| Crystal | Symmetry | Functional | Theoretical bandgap [eV] |
|---|---|---|---|
| Lu3K2CsO6 | C2/m | an optimally tuned hybrid with spin-orbit coupling | 5.6 |